Calculated properties

crystal; space group; theory; result
Al₈Ga₂₃HfSb₃₂; No. 44; r2SCAN+rVV10; "crystallographic density Dx 5.30 g cm⁻³; decomposition energy (negative if stable) 43 meV/atom; E_coh per atom 3.25 eV/atom; density of states at the Fermi level 0.05 per eV per atom"
B₄TiW₂; No. 131; DFT (r2SCAN); "crystallographic density Dx 11.42 g cm⁻³; decomposition energy (negative if stable) 15 meV/atom; E_coh per atom 7.15 eV/atom; density of states at the Fermi level 0.28 per eV per atom"
CuAl3PN5; P21; DD-r2SCANH with spin-orbit coupling; calculated bandgap 4.52 eV
Mg₁₇Ni₁₈O₃₆Rh; No. 12; r2SCAN+U; E_f -2.07 eV/atom